Sb₂Te₃, struck Te lattice atom, tetradymite structure, bonded to 3 Sb, 140-atom cell at 0 K, at r2SCAN+rVV10's lattice, kicked along [0.09 0.91 -1 0.08], 16° from pointing at a bonded neighbour, on a line that passes 0.8 Å from the Sb atom 2.9 Å ahead, one trajectory after a recoil of 17.2 eV by r2SCAN molecular dynamics (remark: an atom ends near the limit at which its site counts as vacant) → number of vacant Sb sites left 1, number of vacant Te sites left 0.00